First-principles data

We ran DFT (r2SCAN) on the H-S pair (interstitial H and S on Mo's site) in Mo [Im-3m] (108-site supercell, 2.18 Å apart, sharing no host neighbours, H beside 3 Mo) and found that its distance of the sulfur atom from its nominal lattice position is 0.71 Å.

When a Ga atom (with a share of the trapped electrons; neighbours O at 1.89, 1.91 and 1.94 Å; nearest metal Zn at 2.56 Å; 1.51 Å from the defect) at an O vacancy with one H 2.1 Å away (charge -1; as H on metal; the missing O was bonded to 1 Ga and 2 Zn; the metals nearest to the vacant site are Ga at 1.5 Å, Zn at 1.6 Å, Zn at 1.9 Å, Ga at 3.3 Å and Zn at 3.4 Å) in amorphous phase of In-Ga-Zn-O with 1:1:4 cation stoichiometry is calculated with HSE06 on r2SCAN geometries (remark: such values missed their lab check; a learned potential made the glass; it may ionize in a larger cell; metals trap two of the electrons, and in HSE06 such forms are almost never as stable as charge +1), the quadrupole interaction constant C_Q of the ⁷¹Ga nucleus is -18.1 MHz and the asymmetry parameter η of the electric field gradient tensor is 0.51.

When hydrolytic Si–N scission mediated by aqueous HF in a Si(NH₂)₂(OH)-NHSiH₃ cluster representing silicon nitride (explicit solvation by 3 further H2O, 1 mol dm⁻³ etchant, by an associative mechanism) is calculated with ωB97M-V/SMD//B3LYP-D4 (remark: this method missed its lab check; probably overstates the barrier, as another protonated group would leave first; ωB97M-V's Si-N barriers are far below those from measured etch rates), the effective activation Gibbs energy at 25 °C (maximum rise above the lowest preceding minimum, reactants and off-path minima included) is 75.7 kJ mol⁻¹ and the log₁₀(k_TST/s⁻¹) per bond (25 °C, [etchant] = 1 M) is -0.5.

When a gain peak (mostly the rock of CH3 bonded to N; the highest in wavenumber of 3 such) in the infrared difference spectrum (after less before, reacting groups only, field normal to the surface, 20 cm-1 line width) of the step Hf(NMe2)4 → Hf(NMe2)3* + NMe2* on bare ruthenium (0001) substrate (supercell cross-section 1.0 nm²) is calculated with r2SCAN+rVV10 (remark: not checked against measurements; the product may have lower forms), the IR intensity gained per cell (single-line equivalent at equal height) is 10 km/mol.

When Sb on the Mg site (Sb_Mg) in MgZnSe₂ [P4̄m2] (chemically ordered alloy) is calculated with hybrid DFT (HSE06), the ZPL (h⁺ capture at q = 0) is 2.11 eV, the Franck–Condon shift for hole capture at charge 0 is 0.76 eV, the average vibrational quantum for hole capture by a center of charge 0 is 16 meV, the lower-bound estimate of the Huang–Rhys parameter S for hole trapping in charge state 0 is 49.0, the classical activation barrier to radiationless hole capture at a centre of charge 0 is 0.59 eV and the peak emission energy Eem for hole capture at charge 0 (if radiative) is 1.34 eV.

When Sn-segregated Mo(110)/Ti(0001) coincidence interface (area per solute 1.05 nm², surface cell ratio 15:14, relative rotation 0.4°, residual Ti strain 1.4% / -0.6%) is calculated with RPBE (remark: not checked against measurements; an idealized interface, with no sites tried inside the Ti; the partner has distorted; a lower, rearranged form isn't counted), the impurity segregation energy from substitutional solution in bulk molybdenum, energetically most favourable site (negative if bound) is -0.59 eV.

When gaseous P(SMe)3⁻ (doublet, anion of: tris(methanethiolato)phosphine) is calculated with ωB97X-D3(BJ), the net Hirshfeld charge on the P atom is -0.10 e, the least positive Hirshfeld charge on one methanethiolato ligand is -0.46 e, the most positive Hirshfeld charge on one methanethiolato ligand is -0.22 e, the spin population (Hirshfeld) of the phosphorus atom is 0.43, the lowest Hirshfeld spin population on one methanethiolato ligand is 0.08 and the highest Hirshfeld spin population on one methanethiolato ligand is 0.40.

We ran TASK on r2SCAN+rVV10 geometries on 2H-MoS₂ (P63/mmc) substitutionally doped with rhenium to 7.7×10²⁰ cm⁻³ (4.17% of the molybdenum sites) (layered crystal in bulk form, neutral dopant superlattice, r2SCAN+rVV10 cell parameters of the undoped host, SOC excluded) (remark: the same calculation in HSE06 missed its lab check) and found that its electron effective mass from the plasma frequency (undoped host, rigid bands, same n) is 0.750 m_e and its unscreened plasma energy Ep for an equal density of conduction electrons in the frozen band structure of the undoped crystal is 1.19 eV.

When Ge on Zr's site next to N on O's site in monoclinic ZrO2 [P21/c] (charge 0, spin 1/2, on the O site with 3 Zr at a mean 2.09 Å, about C1 symmetry, nucleus: O with 3 Zr at 2.05 to 2.17 Å, 2.81 Å from the atom with the most spin) is calculated with PBEsol on HSE06 geometries (remark: this charge is never the stable one), the ¹⁷O hyperfine coupling (Axx + Ayy + Azz)/3 is -9.34 MHz, the A_dip(¹⁷O) (A∥ = A_iso + 2A_dip) is -6.89 MHz, the nuclear quadrupole coupling constant of ¹⁷O is 0.66 MHz and the atomic spin population (Voronoi partitioning) is 0.043 electrons.

When an O atom (bonded to 4 In; 2.73 Å from the defect) at an O vacancy holding one H (charge -1; as H on metal; the missing O was bonded to 3 In; nearest metals In at 1.7 Å, In at 1.9 Å, In at 2.2 Å, In at 3.3 Å and In at 3.7 Å) in amorphous In2O3 is calculated with HSE06 on r2SCAN geometries (remark: such values missed their lab check; a learned potential made the glass; the structure isn't a minimum in HSE06; it may ionize in a larger cell; metals trap two of the electrons, and in HSE06 such forms are almost never as stable as charge +1), the ¹⁷O quadrupolar coupling constant C_Q is 2.40 MHz.

When an O atom (bonded to 1 In and 4 Zn; to 1 In and 3 Zn without the defect; 3.80 Å from the defect) at an O vacancy (charge +2; the missing O was bonded to 2 In and 2 Zn; nearest metals In at 2.4 Å, Zn at 2.5 Å, Zn at 2.7 Å, In at 2.8 Å and Zn at 2.9 Å) in amorphous In-Zn oxide (In:Zn = 1:2) is calculated with DFT (r2SCAN) (remark: not checked against measurements; a learned potential made the glass; includes a lasting rearrangement of the glass; without the cell's charged background, about 0.2 eV higher per unit of positive charge; with the core hole its sign may differ), the initial-state chemical shift of the O 1s binding energy from its mean in the defect-free film is 0.32 eV and the initial-state oxygen 1s core-electron binding energy minus that of the same atom without the defect is 0.54 eV.

When the gas-phase protolysis PtF6 + HBr → PtBrF5 + HF is calculated with ωB97X-D3(BJ), the Pt–F interatomic distance for the bond that reacts in the first reactant is 1.82 Å, the Mayer bond index for the Pt-F bond that reacts in the first reactant is 0.93, the Pt partial charge in the first reactant (Hirshfeld scheme) is 1.05 e, the bond distance d(H–Br) (reactant 2, reacting bond) is 1.42 Å and the Mayer bond order of the reacting H-Br bond in the second reactant is 0.99.

When the complex formed by Si on the Hf site and a vacancy on the O sublattice (Si_Hf–V_O) in m-HfO₂ (O sublattice position coordinated by 3 Hf atoms, mean separation 2.08 Å, total spin magnetization 0 μB (charge state -2), 1 μB (charge state -3), metastable state of the -2 defect) is calculated with DD-r2SCAN (remark: it has rearranged away from the named sites; one charge is never the lowest (negative U)), the mass-weighted displacement ΔQ between charge states -2 and -3 is 4.62 amu^½ Å and the largest single-atom relaxation between charge states -2 and -3 is 0.50 Å.

When Si₃H₈* dissociation to SiH₃SiH₂SiH₂* and H* on C₆H₆-precovered (1.7 nm⁻²), Si-terminated C54-TiSi₂(111) (cell cross-section 1.82 nm^2) is calculated with RPBE//rev-vdW-DF2 (remark: the saddle is mainly another motion than the bond's breaking; the clean surface's cell may differ in width), the transition-state energy relative to that on the clean surface, both referenced to the gas phase is -0.14 eV.

We ran DFT (r2SCAN) on fluorine on the nitrogen sublattice at a threading edge dislocation with b = 1/3⟨11-20⟩ in GaN [P6₃mc] (Burgers vector 1/3⟨11-20⟩, line along [0001], glide plane (1-100), core structure: 5/7 ring, one defect per 10.4 Å of line) (remark: not checked against measurements) and found that its (+2/0) transition level above the bulk valence band maximum for the defect in bulk material is 2.10 eV.

We ran RPBE//rev-vdW-DF2 on the reaction Ni(iPr-dad)2(g) + 25/2 O2(g) → Ni(s) + 12 CO2(g) + 4 HCN(g) + 13 H2(g) + H2O(g) (iPr-dad: 1,4-diisopropyl-1,4-diazabutadiene) (remark: this method missed its lab check, putting depositions too far uphill) and found that its ΔE_elec of reaction is -41.49 eV, its reaction free energy at 200 °C with each gas at 1 bar is -54.43 eV, its reaction free energy at 300 °C with each gas at 1 bar is -56.59 eV and its reaction free energy at 400 °C with each gas at 1 bar is -58.79 eV.

We ran hybrid DFT (HSE06) on Mg on Ga's site with added H near the interface of Al2O3 on GaN(0001) (depth 0.6 Å in the GaN, Ga-polar (0001) face against Al₂O₃, interface 1) (remark: one site in one model) and found that its total spin magnetisation in charge state 0 is 0.00 Bohr magnetons.

When a Si dangling bond (backed by three O) with P in place of the Si (charge 0; 5.9 Å into the amorphous SiO2 from the interface; nearest its centre are P at 0.0 Å, O at 1.6 Å and O at 1.6 Å) in a stack of nitrided SiO2 on Si(001) is calculated with PBEsol on HSE06 geometries (remark: atoms' shifts narrowly missed their lab check; one small model of the interface), the initial-state contribution to the defect-induced O 1s binding-energy shift ΔEB of an individual atom 3.4 Å from the defect center (algebraically lower of 2 distinct shifts at that distance) is -0.03 eV, the defect-induced O 1s core-level binding energy shift (initial-state approximation, single atom at 3.4 Å from the defect centre, higher-valued of 2 groups there) is 0.03 eV, the initial-state contribution to the defect-induced O 1s binding-energy shift ΔEB of an individual atom 3.5 Å from the defect center (algebraically lower of 2 distinct shifts at that distance) is -0.03 eV, the defect-induced O 1s core-level binding energy shift (initial-state approximation, single atom at 3.5 Å from the defect centre, higher-valued of 2 groups there) is 0.03 eV, the initial-state contribution to the defect-induced O 1s binding-energy shift ΔEB of an individual atom 3.6 Å from the defect center (algebraically lower of 2 distinct shifts at that distance) is -0.06 eV and the defect-induced O 1s core-level binding energy shift (initial-state approximation, single atom at 3.6 Å from the defect centre, higher-valued of 2 groups there) is 0.01 eV.

When an As dangling bond (backed by one As, one Ga and one In) with added OH near the interface of Al2O3 on As-terminated In0.5Ga0.5As(001) (1.3 Å into the In0.5Ga0.5As from interface 2, the lower As-terminated (001) face of In0.5Ga0.5As against Al2O3) is calculated with hybrid DFT (HSE06) (remark: one site in one model; one charge is only metastable; a lower structure may be missing; the passivant doesn't stay bonded at the defect; the defect moves or rebonds away from this site; its depth differs with its charge; this method missed its lab check), the -1/-2 CTL relative to the In₀.₅Ga₀.₅As VBM is -0.24 eV.

When the reaction BBr2* → BBr* + Br* on W(110) is calculated with harmonic transition-state theory on RPBE//rev-vdW-DF2, the log10 of the forward rate constant in s⁻¹ at 200 °C is 12.2, the log10 of the forward rate constant in s⁻¹ at 300 °C is 12.2, the log10 of the forward rate constant in s⁻¹ at 400 °C is 12.2 and the log10 of the site-normalized backward rate constant in s⁻¹ at unit coverages, 300 °C is 1.0.

When the gas-phase dissociative ionization e⁻ + SnMe3(GeH3) → SnMe3⁺ + GeH3 + 2 e⁻ is calculated with CCSD(T)//ωB97X-D3(BJ) (remark: not checked against measurements), the thermochemical threshold Eth(0 K) is 9.19 eV.

When MgCp2 adsorbed on bare β-Ga2O3(010) (coverage 0.73 per nm², intact) is calculated with r2SCAN+rVV10 (remark: partly dissociated, with a bond stretched by over 18%; the surface is metastable, as it has a lower form; a bond of the surface opens), the adsorption-induced vacuum level shift is -0.86 eV.

When the reaction Zn* + 2 F* + 2 PEt3(g) → Zn vacancy + ZnF2(PEt3)2(g) at a top Zn atom (originally bonded to 5 F) on (110) facet of ZnF₂ (1.65 nm^2 surface supercell) is calculated with r2SCAN+rVV10 (remark: not checked against measurements), the net reaction energy per atom removed is 1.63 eV.

When the band of the symmetric C-H stretch of CH3 bonded to Sn (2 modes per cell) at the reacting site after the step O-SnMe3* + H2O → O-SnMe2(OH)* + CH4 (earlier: SnMe4 binds at O-H and loses Me as CH4) on amorphous InGaZnO₄ with a surface OH density of 6.9 nm⁻² (supercell cross-section 1.2 nm²) is calculated with r2SCAN+rVV10 (remark: not checked against measurements; one small patch, and a learned potential made the glass; the product may have lower forms), the IR intensity per cell from the dynamic dipole normal to the surface is 3.3 km/mol.